Simulation summary

According to PBEsol on r2SCAN+rVV10 geometries, La substituting for Hf paired with an O vacancy at the 180° domain wall on (100) in polar orthorhombic (Pca2₁) Hf0.5Zr0.5O2 (with the tetragonal pattern reversed and the polar layers in register, cations ordered in planes that alternate along c, charge +1, defect at (0, 0, 0) and (-0.25, -0.25, 0.25) of the non-polar parent's cell, 3-fold O site, one defect per 51 Å² of wall) (remark: not checked against measurements; uncorrected for its images' field, which can attract the wall) has an absolute difference in defect energy between the two domains of 0.008 eV. At the PBEsol on r2SCAN+rVV10 geometries level, Y substituting for Hf paired with an O vacancy at the 180° domain wall on (010) in polar orthorhombic (Pca2₁) Hf0.5Zr0.5O2 (with the tetragonal pattern kept and the polar layers in register, cations ordered in planes that alternate along c, charge +1, defect at (0, 0, 0) and (0.25, -0.25, 0.25) of the non-polar parent's cell, 3-fold O site, one defect per 53 Å² of wall) (remark: not checked against measurements; uncorrected for its images' field, which can attract the wall) shows an absolute difference in defect energy between the two domains of 0.077 eV. According to LDA on r2SCAN+rVV10 geometries, La substituting for Hf paired with an O vacancy at the 180° domain wall on (100) in polar orthorhombic (Pca2₁) HfO2 (with the tetragonal pattern kept and the polar layers in register, charge +1, defect at (0.5, 0, 0.5) and (0.25, -0.25, 0.75) of the non-polar parent's cell, 3-fold O site, one defect per 51 Å² of wall) (remark: not checked against measurements; the defect's form is only metastable; uncorrected for its images' field, which can attract the wall; the defect changes its form as the wall passes) has an absolute difference in defect energy between the two domains of 0.551 eV. At the PBEsol on r2SCAN+rVV10 geometries level, Sr substituting for Hf paired with an O vacancy at the 180° domain wall on (010) in polar orthorhombic (Pca2₁) HfO2 (with the tetragonal pattern kept and the polar layers in register, charge 0, defect at (0, 0, 0) and (0.25, -0.25, 0.25) of the non-polar parent's cell, 3-fold O site, one defect per 53 Å² of wall) (remark: not checked against measurements; the defect partly reverses its neighbours; the defect changes its form as the wall passes) shows an absolute difference in defect energy between the two domains of 0.878 eV. At the HSE06 on r2SCAN+rVV10 geometries level, Gd in place of Hf paired with a vacancy of O at the 180° domain wall on (010) in polar orthorhombic (Pca21) HfO2 (with the tetragonal pattern reversed and the polar layers in register, which is locally Pbca, charge +1, defect at (0, 0, 0) and (0.25, -0.25, -0.25) of the non-polar parent's cell, 3-fold O site, one defect per 53 Å² of wall) (remark: not checked against measurements; the defect partly reverses its neighbours; the defect changes its form as the wall passes; the defect's form is only metastable; uncorrected for its images' field, which can attract the wall) shows an absolute difference in defect energy between the two domains of 0.252 eV. According to LDA on r2SCAN+rVV10 geometries, Al_Hf at the 180° domain wall on (010) in polar orthorhombic Hf0.5Zr0.5O2 (space group Pca2_1) (with the tetragonal pattern kept and the polar layers in register, cations ordered in planes that alternate along c, charge -1, defect at (0, 0, 0) of the non-polar parent's cell, one defect per 53 Å² of wall) (remark: not checked against measurements; uncorrected for its images' field, which can attract the wall) has an absolute difference in defect energy between the two domains of 0.000 eV. At the PBEsol on r2SCAN+rVV10 geometries level, Al_Hf at the 180° domain wall on (100) in polar orthorhombic HfO2 (space group Pca2_1) (with the tetragonal pattern reversed and the polar layers in register, charge -1, defect at (0, 0, 0) of the non-polar parent's cell, one defect per 51 Å² of wall) (remark: not checked against measurements; uncorrected for its images' field, which can attract the wall) shows an absolute difference in defect energy between the two domains of 0.005 eV. According to r2SCAN+rVV10, La in place of Zr paired with a vacancy of O at the 180° domain wall on (010) in polar orthorhombic (Pca21) ZrO2 (with the tetragonal pattern reversed and the polar layers in register, which is locally Pbca, charge +1, defect at (0, 0, 0) and (-0.25, -0.25, -0.25) of the non-polar parent's cell, 3-fold O site, one defect per 54 Å² of wall) (remark: not checked against measurements; the defect changes its form as the wall passes; uncorrected for its images' field, which can attract the wall) has an absolute difference in defect energy between the two domains of 1.290 eV. According to PBEsol on r2SCAN+rVV10 geometries, Si in place of Hf at the 180° domain wall on (100) in polar orthorhombic (Pca21) HfO2 (with the tetragonal pattern kept and the polar layers in register, charge 0, defect at (0, 0, 0) of the non-polar parent's cell, one defect per 51 Å² of wall) (remark: not checked against measurements) has an absolute difference in defect energy between the two domains of 0.006 eV. According to PBEsol on r2SCAN+rVV10 geometries, barium substituting for aluminum at the 180-degree domain wall on (10-10) in wurtzite AlN (the zigzag inversion boundary IDB*, charge -1, one defect per 93 Å² of wall) (remark: not checked against measurements; uncorrected for its images' field, which can attract the wall) has an absolute difference in defect energy between the two domains of 0.000 eV. According to PBEsol on r2SCAN+rVV10 geometries, V_O at the 180° domain wall parallel to (100) in the polar orthorhombic Pca2₁ phase of HfO2 (with the tetragonal pattern kept and the polar layers in register, charge +2, defect at (0.25, 0.25, 0.25) of the non-polar parent's cell, 4-fold O site, one defect per 51 Å² of wall) (remark: not checked against measurements; uncorrected for its images' field, which can attract the wall) has an absolute difference in defect energy between the two domains of 0.014 eV. At the r2SCAN on r2SCAN+rVV10 geometries level, Y substituting for Zr paired with an O vacancy at the 180° domain wall on (010) in polar orthorhombic (Pca2₁) ZrO2 (with the tetragonal pattern kept and the polar layers in register, charge +1, defect at (0, 0, 0) and (-0.25, -0.25, 0.25) of the non-polar parent's cell, 3-fold O site, one defect per 54 Å² of wall) (remark: not checked against measurements; uncorrected for its images' field, which can attract the wall) shows an absolute difference in defect energy between the two domains of 0.042 eV. At the HSE06 on r2SCAN+rVV10 geometries level, a vacancy of O at the 180° domain wall on (010) in polar orthorhombic (Pca21) Hf0.5Zr0.5O2 (with the tetragonal pattern kept and the polar layers in register, cations ordered in planes that alternate along c, charge +1, defect at (0.25, 0.75, 0.25) of the non-polar parent's cell, 3-fold O site, one defect per 53 Å² of wall) (remark: not checked against measurements; uncorrected for its images' field, which can attract the wall) shows an absolute difference in defect energy between the two domains of 0.026 eV. According to r2SCAN+rVV10, Gd in place of Zr at the 180° domain wall on (010) in polar orthorhombic (Pca21) ZrO2 (with the tetragonal pattern kept and the polar layers in register, charge -1, defect at (0, 0, 0) of the non-polar parent's cell, one defect per 54 Å² of wall) (remark: not checked against measurements; uncorrected for its images' field, which can attract the wall) has an absolute difference in defect energy between the two domains of 0.000 eV. At the LDA on r2SCAN+rVV10 geometries level, Si_Zr at the 180° domain wall on (100) in polar orthorhombic ZrO2 (space group Pca2_1) (with the tetragonal pattern reversed and the polar layers in register, charge 0, defect at (0, 0, 0) of the non-polar parent's cell, one defect per 51 Å² of wall) (remark: not checked against measurements; the defect partly reverses its neighbours; the two domains differ here, though by symmetry they shouldn't) shows an absolute difference in defect energy between the two domains of 0.026 eV. According to PBEsol on r2SCAN+rVV10 geometries, N in place of O at the 180° domain wall on (100) in polar orthorhombic (Pca21) Hf0.5Zr0.5O2 (with the tetragonal pattern reversed and the polar layers in register, cations ordered in planes that alternate along c, charge -1, defect at (0.25, 0.75, 0.25) of the non-polar parent's cell, 3-fold O site, one defect per 51 Å² of wall) (remark: not checked against measurements; uncorrected for its images' field, which can attract the wall) has an absolute difference in defect energy between the two domains of 0.004 eV. At the LDA on r2SCAN+rVV10 geometries level, a dopant–vacancy pair (Y on the Hf site, O vacancy) at the head-to-tail 90° (011) domain wall in the Pca21 phase of HfO2 (a twin that exchanges b and c, by the operation (a,c,b), charge +1, defect at (0.5, 0, 0.5) and (0.25, -0.25, 0.75) of the non-polar parent's cell, 3-fold O site, one defect per 74 Å² of wall) (remark: not checked against measurements; the periodic cell distorts the wall's potential step; uncorrected for its images' field, which can attract the wall) shows an absolute difference in defect energy between the two domains of 0.124 eV. At the r2SCAN+rVV10 level, N in place of O at the 180° domain wall on (010) in polar orthorhombic (Pca21) HfO2 (with the tetragonal pattern kept and the polar layers in register, at -1% biaxial strain across the polar axis, charge -1, defect at (0.25, 0.75, 0.25) of the non-polar parent's cell, 3-fold O site, one defect per 53 Å² of wall) (remark: not checked against measurements; uncorrected for its images' field, which can attract the wall) shows an absolute difference in defect energy between the two domains of 0.001 eV. According to HSE06 on r2SCAN+rVV10 geometries, Sr in place of Hf paired with a vacancy of O at the 180° domain wall on (010) in polar orthorhombic (Pca21) Hf0.5Zr0.5O2 (with the tetragonal pattern kept and the polar layers in register, cations ordered in planes that alternate along c, charge 0, defect at (0, 0, 0) and (0.25, -0.25, 0.25) of the non-polar parent's cell, 3-fold O site, one defect per 53 Å² of wall) (remark: not checked against measurements; the defect partly reverses its neighbours; the defect changes its form as the wall passes) has an absolute difference in defect energy between the two domains of 0.957 eV. According to LDA on r2SCAN+rVV10 geometries, Al_Zr at the 180° domain wall on (010) in polar orthorhombic ZrO2 (space group Pca2_1) (with the tetragonal pattern kept and the polar layers in register, charge -1, defect at (0, 0, 0) of the non-polar parent's cell, one defect per 54 Å² of wall) (remark: not checked against measurements; uncorrected for its images' field, which can attract the wall) has an absolute difference in defect energy between the two domains of 0.000 eV. According to PBEsol on r2SCAN+rVV10 geometries, Nb_Hf at the 180° domain wall on (100) in polar orthorhombic HfO2 (space group Pca2_1) (with the tetragonal pattern kept and the polar layers in register, charge +1, defect at (0, 0, 0) of the non-polar parent's cell, one defect per 51 Å² of wall) (remark: not checked against measurements; uncorrected for its images' field, which can attract the wall) has an absolute difference in defect energy between the two domains of 0.003 eV. At the r2SCAN+rVV10 level, Ta_Hf at the 180° domain wall on (100) in polar orthorhombic HfO2 (space group Pca2_1) (with the tetragonal pattern kept and the polar layers in register, charge +1, defect at (0, 0, 0) of the non-polar parent's cell, one defect per 51 Å² of wall) (remark: not checked against measurements; uncorrected for its images' field, which can attract the wall) shows an absolute difference in defect energy between the two domains of 0.004 eV. According to LDA on r2SCAN+rVV10 geometries, magnesium substituting for aluminum at the 180-degree domain wall on (10-10) in wurtzite AlN (the zigzag inversion boundary IDB*, at -2% biaxial strain across the polar axis, charge -1, one defect per 92 Å² of wall) (remark: not checked against measurements; uncorrected for its images' field, which can attract the wall) has an absolute difference in defect energy between the two domains of 0.000 eV.